Computed values

When Cl6MgZn2 (P-31m, #162) is calculated with a search for hops corrected in HSE06 (with a learned potential, which alone relaxed some or all structures), the HSE06 migration energy for vacancy-mediated Mg diffusion along the most favorable pathway is 0.96 eV.